First-principles data

vdW-DF3-opt1 gives V3Cu2 (I4/mmm) a mean atomic volume of 12.4 Å³ per atom.